{"compound": "ordered Ta0.5Nb0.5Co3", "space_group": "P-6m2", "system": "uniaxial [1-100] strain of +1.2%", "method": "SevenNet-0 (machine-learned potential)", "atomic volume [Å3/atom]": 12.1}